Computed values

At the transition-state theory on RPBE//r2SCAN+rVV10 level, the etch step (*O)3SiF + HF(g) + H2O(g) → (*O)2SiF2 + *OH + H2O(g) (HF breaking the Si-O back bond, with H2O as the proton's relay; biaxially strained by -2%) on α-cristobalite SiO2(101) surface with 4.9 single silanols/nm² (periodic slab with a lateral area of 1.57 nm²) (remark: r2SCAN+rVV10 missed its lab check on barriers) shows a common logarithm of the rate coefficient in s⁻¹ for crossing the barrier from the adsorbed state at 25 °C of -16.7, a common logarithm of the rate coefficient in s⁻¹ for crossing the barrier from the adsorbed state at 250 °C of -4.7 and a common logarithm of the rate coefficient in s⁻¹ for crossing the barrier from the adsorbed state at 600 °C of 1.7.
According to transition-state theory on rev-vdW-DF2//r2SCAN+rVV10, the reaction SiH2Cl* → SiH2* + Cl* (decomposition of an adsorbed fragment; the group's Cl moves to a surface Si atom that is three or more bonds from its site, and its Si atom bonds to a surface Si atom that is two bonds from its site) at the two atoms of one dimer (Si-SiH2Cl and Si-Cl) on clean Si(001)-(2×1) apart from the reaction site (2.36 nm² slab cell) (remark: r2SCAN+rVV10 missed its lab check on barriers; a state with two lone dangling bonds may have a lower, spin-polarized form; the reference surface relaxed to a lower form) has a lg(k/s⁻¹) at 400 °C of 8.1 and a lg(k/s⁻¹) at 600 °C of 9.0.
According to transition-state theory on ωB97M-V//r2SCAN+rVV10, the reaction Ge-H* + InMe3 → Ge-Me* + InHMe2 (ligand's swap with surface hydrogen) on Ge(100)-(2×1)-H with singly H-terminated dimer atoms (1.28 nm² slab cell) (remark: not checked against measurements) has a log10 of the rate coefficient in s⁻¹ for crossing the barrier out of the adsorbed state at 300 °C of -0.6 and a log10 of the rate coefficient in s⁻¹ for crossing the barrier out of the adsorbed state at 400 °C of 1.3.
At the transition-state theory on HSE06-D3(BJ)//r2SCAN+rVV10 level, the etch step (*N)SiF3 + HCl(g) → *NH + SiClF3(g) (HCl breaking the last Si-N back bond; once the site has reacted with 2 HF) on non-crystalline Si3N4 with surface concentrations [NH2] = 4.3 nm⁻² and [NH] = 4.3 nm⁻² (initial d(Si-F) = 1.58, 1.58, 1.58 Å and d(Si-N) = 1.67 Å at the reacting Si, 1.67 Å bond broken, cell area 1.16 nm²) (remark: r2SCAN+rVV10 missed its lab check on barriers; a higher saddle may lie on the way; a proton is already shared or passed in the adsorbed state; its edge-sharing tetrahedra may be unusually reactive; one patch of a glass that a learned potential made; one site of one small amorphous model; the surface is metastable, as it has a lower form) shows a common logarithm of the rate coefficient in s⁻¹ for crossing the barrier from the adsorbed state at 25 °C of -12.2, a common logarithm of the rate coefficient in s⁻¹ for crossing the barrier from the adsorbed state at 250 °C of -1.7 and a common logarithm of the rate coefficient in s⁻¹ for crossing the barrier from the adsorbed state at 600 °C of 4.0.